Task: estimate the PBEsol result for Pt₃AuAl₈ (Pm3̄m, no. 221).
Answer: formation enthalpy -0.78 eV/atom

Q: What does r²SCAN give for RbK₂OCl (P4/mbm, no. 127)?
A: The formation enthalpy is -1.56 eV/atom.

Q: What does r²SCAN give for Fr₂NaScBr₂Cl₄ (I4/mmm, no. 139)?
A: The formation enthalpy is -2.29 eV/atom.

Q: What does r²SCAN give for Ca₄Fe (Pm3̄m, no. 221)?
A: The formation enthalpy is 0.28 eV/atom.

Task: estimate the r²SCAN+rVV10 result for MoNbAl₂ (P4/mmm, no. 123).
Answer: formation enthalpy -0.22 eV/atom

Task: estimate the HSE06 result for K2Au2Se3S (Amm2).
Answer: formation enthalpy -0.63 eV/atom

Task: estimate the SevenNet-l3i5 (machine-learned potential) result for W₃Cr (Cmmm, no. 65).
Answer: formation enthalpy -0.02 eV/atom

Task: estimate the r²SCAN result for In₇AsSb₆ (R3m, no. 160).
Answer: formation enthalpy -0.25 eV/atom

Q: What does SCAN+rVV10 give for Mg₂V₂O₇ (C2/m, no. 12)?
A: The formation enthalpy is -2.87 eV/atom.
Experimentally, Mg2V2O7 (phase not stated) has a formation enthalpy of -2842.2 kJ/mol (298 K).

Q: What does AM05 give for Sr2Al3Ge (Pmm2)?
A: The formation enthalpy is -0.30 eV/atom.

Q: What does AM05 give for AlIn₂Se₂P₂ (C2/m, no. 12) (remark: doubtful: it includes the strain energy of another functional's geometry)?
A: The formation enthalpy is -0.18 eV/atom.

Q: What does r²SCAN+SOC give for Ba3Ca (Fm-3m)?
A: The formation enthalpy is 0.03 eV/atom.

Q: What does HSE06 give for ordered In₀.₅Al₁.₅NP (Cm, no. 8)?
A: The formation enthalpy is -0.51 eV/atom.

Q: What does HSE06 give for NaHfS₂ (R3̄m, no. 166)?
A: The formation enthalpy is -1.59 eV/atom.

Q: What does LDA give for Ge₃S₅Se (Cm, no. 8) (remark: doubtful: it includes the strain energy of another functional's geometry)?
A: The formation enthalpy is -0.31 eV/atom.

Task: estimate the PET-OMAD-S (machine-learned potential) result for W₂TaMo₃ (Cmm2, no. 35).
Answer: formation enthalpy -0.03 eV/atom

Task: estimate the mBEEF result for Sr₂Zn₃O₅ (Immm, no. 71) (remark: doubtful: it includes the strain energy of another functional's geometry).
Answer: formation enthalpy -2.06 eV/atom

Task: estimate the r²SCAN result for Ni₄HgSb (C2/m, no. 12).
Answer: formation enthalpy 0.14 eV/atom

Task: estimate the LDA result for LiIrGa2 (Fm-3m).
Answer: formation enthalpy -0.52 eV/atom

Q: What does PET-OMat-S (machine-learned potential) give for Co₂MoSi₃ (P4̄m2, no. 115)?
A: The formation enthalpy is -0.36 eV/atom.

Task: estimate the SevenNet-l3i5 (machine-learned potential) result for Pb₂Hg₃Te₅ (I4̄m2, no. 119).
Answer: formation enthalpy -0.18 eV/atom

Q: What does AM05 give for Ag₂TeI₄ (I4/m, no. 87)?
A: The formation enthalpy is -0.22 eV/atom.

Task: estimate the rVV10 result for InBiSe (P21/m).
Answer: formation enthalpy -0.26 eV/atom

Q: What does r²SCAN+rVV10 give for Hf₆Nb₂CrIn₃ (Cmmm, no. 65)?
A: The formation enthalpy is -0.14 eV/atom.